First-principles data

cubic MgSc3C (#221)
functional: LDA
K_0: 94 GPa